First-principles data

Q: What does r²SCAN give for an O atom (bonded to 3 Ga at 1.85 to 1.93 Å) in amorphous gallium zinc oxide with an atomic Ga:Zn ratio of 5:1 (pristine structure from quench run 7) (remark: such values missed their lab check; a learned potential made the glass)?
A: The C_Q(¹⁷O) is 5.00 MHz and the asymmetry parameter η of the electric field gradient tensor is 0.36.

Q: What does HSE06 on r2SCAN geometries give for an O atom (bonded to 2 In and 1 Ga; 2.42 Å from the defect) at interstitial H (charge -1; as H on metal; nearest metals Zn at 1.6 Å, In at 2.0 Å, In at 2.7 Å, Ga at 3.1 Å and In at 3.4 Å) in amorphous In-Ga-Zn-O (In:Ga:Zn = 3:1:1) (remark: such values missed their lab check; a learned potential made the glass; usually not the lowest form at this charge)?
A: The C_Q(¹⁷O) is 5.79 MHz.

Q: What does LAK on r2SCAN geometries give for an O atom (bonded to 2 In and 2 Zn; 2.52 Å from the defect) at interstitial H (charge +1; as a hydroxyl; nearest metals In at 2.5 Å, In at 2.6 Å, Zn at 2.6 Å, In at 2.7 Å and Zn at 2.7 Å) in amorphous In-Ga-Zn-O (In:Ga:Zn = 5:1:3) (remark: such values missed their lab check; a learned potential made the glass)?
A: The C_Q(¹⁷O) is -2.08 MHz.

Task: estimate the LAK on r2SCAN geometries result for an O atom (neighbours Zn at 1.94 Å (which has 4 O), Zn at 2.03 Å (4 O), Zn at 2.11 Å (4 O), In at 2.13 Å (6 O); 3.46 Å from the defect) at an O vacancy (charge +2; the missing O was bonded to 2 In and 2 Zn; nearest metals Zn at 2.1 Å, In at 2.2 Å, In at 2.3 Å, Zn at 2.5 Å and Ga at 2.7 Å) in InGaZnO4 quenched into the amorphous state at 3 K ps⁻¹ (remark: such values missed their lab check; a learned potential made the glass; includes a lasting rearrangement of the glass).
Answer: C_Q(¹⁷O) -2.95 MHz and asymmetry parameter η of the electric field gradient tensor 0.45

Task: estimate the HSE06 on r2SCAN geometries result for an O atom (bonded to 4 Zn; 3.16 Å from the defect) at an O vacancy with one H 4.1 Å away (charge -1; as H on metal; the missing O was bonded to 1 In and 3 Zn; the metals nearest to the vacant site are In at 1.4 Å, Zn at 1.8 Å, Zn at 2.1 Å, Zn at 2.7 Å and Zn at 3.3 Å) in amorphous indium zinc oxide with an atomic In:Zn ratio of 1:3 (remark: such values missed their lab check; a learned potential made the glass; it may ionize in a larger cell; metals trap two of the electrons, and in HSE06 such forms are almost never as stable as charge +1).
Answer: C_Q(¹⁷O) 1.94 MHz

Q: What does r²SCAN give for an O atom (bonded to 4 In; 3.86 Å from the defect) at an O vacancy (charge +2; the missing O was bonded to 4 In; nearest metals In at 2.2 Å, In at 2.6 Å, In at 2.7 Å, In at 2.8 Å and In at 3.6 Å) in amorphous In2O3 (remark: such values missed their lab check; a learned potential made the glass; includes a lasting rearrangement of the glass)?
A: The C_Q(¹⁷O) is -1.98 MHz and the asymmetry parameter η of the electric field gradient tensor is 0.50.

Task: estimate the r²SCAN result for an O atom (bonded to 2 In and 1 Ga; to 3 In and 1 Ga without the defect; 3.72 Å from the defect) at interstitial H (charge +1; as a hydroxyl; nearest metals In at 2.6 Å, Ga at 2.6 Å, In at 2.7 Å, In at 2.8 Å and In at 3.5 Å) in amorphous In-Ga oxide (In:Ga = 2:1) (remark: such values missed their lab check; a learned potential made the glass).
Answer: C_Q(¹⁷O) 4.09 MHz and asymmetry parameter η of the electric field gradient tensor 0.56

Q: What does LAK on r2SCAN geometries give for an O atom (bonded to 4 In; 3.21 Å from the defect) at two interstitial H from a split H2 (charge 0; as one H on metal and a hydroxyl; the metals nearest to either H are Zn at 1.7 Å, In at 2.1 Å, In at 2.6 Å, In at 2.8 Å and In at 2.9 Å) in amorphous indium zinc oxide with an atomic In:Zn ratio of 2:1 (remark: such values missed their lab check; a learned potential made the glass; the sign means little, as η is near 1)?
A: The C_Q(¹⁷O) is -1.64 MHz.

Q: What does HSE06 on r2SCAN geometries give for an O atom (bonded to 3 Ga at 1.85 to 1.94 Å) in amorphous In-Ga-Zn-O (In:Ga:Zn = 2:3:1) (pristine structure from quench run 5) (remark: such values missed their lab check; a learned potential made the glass)?
A: The C_Q(¹⁷O) is 6.72 MHz.

Task: estimate the HSE06 on r2SCAN geometries result for an O atom (bonded to 3 Ga; 3.25 Å from the defect) at an O vacancy with one H 2.3 Å away (charge -1; as H on metal; the missing O was bonded to 3 Ga; the metals nearest to the vacant site are Ga at 1.0 Å, Ga at 1.7 Å, Ga at 3.0 Å, Ga at 3.5 Å and Ga at 3.6 Å) in amorphous Ga2O3 (remark: such values missed their lab check; a learned potential made the glass; metals trap two of the electrons; includes a lasting rearrangement of the glass).
Answer: C_Q(¹⁷O) 5.18 MHz

Task: estimate the r²SCAN result for an O atom (bonded to 1 In, 1 Ga and 2 Zn at 1.88 to 2.48 Å) in amorphous In-Ga-Zn oxide (In:Ga:Zn = 1:2:1) (defect-free, quenched sample 6) (remark: such values missed their lab check; a learned potential made the glass; the sign means little, as η is near 1).
Answer: C_Q(¹⁷O) -1.90 MHz and asymmetry parameter η of the electric field gradient tensor 0.99

Task: estimate the r²SCAN result for an O atom (bonded to 3 In and 1 Zn at 2.08 to 2.24 Å) in amorphous In-Ga-Zn oxide (In:Ga:Zn = 3:2:1) (defect-free, quenched sample 4) (remark: such values missed their lab check; a learned potential made the glass).
Answer: C_Q(¹⁷O) 3.41 MHz and asymmetry parameter η of the electric field gradient tensor 0.42

Task: estimate the r²SCAN result for an O atom (bonded to 3 Ga at 1.82 to 1.96 Å) in amorphous In-Ga oxide (In:Ga = 1:5) (defect-free, quenched sample 8) (remark: such values missed their lab check; a learned potential made the glass).
Answer: C_Q(¹⁷O) 6.19 MHz and asymmetry parameter η of the electric field gradient tensor 0.03

Q: What does LAK on r2SCAN geometries give for an O atom (bonded to 3 In and 1 Ga; 2.95 Å from the defect) at an O vacancy (charge +2; the missing O was bonded to 2 In and 2 Ga; nearest metals Ga at 2.3 Å, In at 2.3 Å, Ga at 2.4 Å, In at 2.6 Å and Ga at 3.4 Å) in amorphous indium gallium oxide with an atomic In:Ga ratio of 3:1 (remark: such values missed their lab check; a learned potential made the glass; includes a lasting rearrangement of the glass)?
A: The C_Q(¹⁷O) is 3.02 MHz.

Q: What does r²SCAN give for an O atom (bonded to 3 Ga at 1.84 to 1.94 Å) in amorphous gallium zinc oxide with an atomic Ga:Zn ratio of 2:1 (pristine structure from quench run 4) (remark: such values missed their lab check; a learned potential made the glass)?
A: The C_Q(¹⁷O) is 4.20 MHz and the asymmetry parameter η of the electric field gradient tensor is 0.40.

Task: estimate the LAK on r2SCAN geometries result for an O atom (neighbours Ga at 1.82 Å (which has 4 O), In at 2.08 Å (4 O), In at 2.17 Å (5 O); 2.42 Å from the defect) at an O vacancy (charge +2; the missing O was bonded to 3 In and 1 Ga; nearest metals Ga at 2.2 Å, In at 2.3 Å, In at 2.8 Å and Ga at 3.9 Å) in amorphous In-Ga-Zn oxide (In:Ga:Zn = 10:1:1) (remark: such values missed their lab check; a learned potential made the glass; includes a lasting rearrangement of the glass).
Answer: C_Q(¹⁷O) 5.74 MHz and asymmetry parameter η of the electric field gradient tensor 0.09